Formula  Symmetry  Case  Functional  Remark  Result
B16 Ba3 O8  C2, #5  -  r2SCAN  -  shear modulus 115 GPa; Young's modulus 274 GPa
F1 H1 I2 O5  P1, #1  -  diffusion Monte Carlo on cohesion (with LDA's fixed nodes)  -  cohesive energy by diffusion Monte Carlo 2.58 eV per atom
Y3MnC4  Immm  -  r2SCAN  -  shear modulus 89 GPa; Young's modulus 212 GPa
Ag2 In2 S1 Te3  C2, #5  -  HSE06  -  calculated least direct gap 1.06 eV
Cu3 Fe1 Ga1 O9 Rh3  P3m1, #156  -  r²SCAN+U  -  shear modulus 52 GPa
Al1 Cu3 La1 O12 Tc3  R-3, #148  -  r²SCAN+U  -  magnetic moment 0.0 μB per atom
Ag2 Be1 O4 Si1  I-4, #82  -  r2SCAN  -  calculated band gap 1.5 eV
Co3 Fe3 N2  P321, #150  -  r2SCAN  -  calculated band gap 0.0 eV
Co2 Fe3 Y1  P6/mmm, #191  (0001) facet  r2SCAN  -  surface energy 2.1 J/m²
Rh6 Sb1 Ta1  P4/mmm, #123  -  r2SCAN  -  density 12.93 g/cm³; cohesive energy 5.86 eV/atom; states at Fermi level 0.506 per eV per atom
NiWSiO6  Pna21  -  r²SCAN+U  the magnetic order is undecided  largest atomic moment 1.68 μB; magnetisation 0.24 T; lead of parallel spins over the best other order 0.0 meV per magnetic atom
Lu3 Mg1 N5 Zr1  P3m1, #156  -  r2SCAN  -  magnetic moment 0.0 μB per atom